{"compound": "bare (100) facet of NiO", "system": "etch step CHF3(g) → CHF2 (near the surface, with no covalent bond to it) + F (on 1 Ni) (CHF3 breaking its C-F bond), 1.38 nm² slab cell", "method": "HSE06-D3(BJ)//r2SCAN+rVV10", "remark": "not checked against measurements; no Hubbard U", "adsorption energy before reaction (negative if bound) [eV]": -0.28}